According to optPBE-vdW, CoBi2O6 [P-31m] has a net spin moment of 0.3 μB/atom.

At the r²SCAN level, C2SeSn4Te [P-6m2, #187] (under an applied pressure of 6 GPa) (remark: doubtful) shows an average DOS within approximately ±0.2 eV of the Fermi level of 0.357 states/eV per atom.

According to HSE06+D3(BJ), Pt2SSeSnTe4 [Cm, #8] has a theoretical VBM–CBM gap of 0.0 eV.

At the GGA-PBEsol level, Bi4Hf5 [I4/m, #87] (-1.6% equibiaxial strain in (001)) shows an average DOS within approximately ±0.2 eV of the Fermi level of 1.085 states/eV per atom, a strain energy per atom of 3.953 meV/atom and an average in-plane stress (σ_xx + σ_yy)/2 (tensile > 0) of -1.097 GPa.